| formula | space group | theory | result |
|---|---|---|---|
| (11-20) Zn2Ge3O8 surface | #186 | r2SCAN+U | surface energy σ 1.13 J m-2 |
| Ba4O3 | #221 | r2SCAN, from the Fermi surface | average plasma frequency ω_p 2.84 eV |